Calculations on a Ga atom (bonded to 4 O; to 5 O without the defect; 2.14 Å from the defect) at an O vacancy (charge +2; the missing O was bonded to 3 Ga; nearest metals Ga at 2.1 Å, Ga at 2.1 Å, Ga at 2.2 Å, Ga at 3.1 Å and Ga at 3.1 Å) in am-Ga2O3 with DFT (r2SCAN) (remark: such values missed their lab check; a learned potential made the glass) yield a quadrupole coupling C_Q of ⁷¹Ga of 18.0 MHz and a field-gradient asymmetry η of 0.57.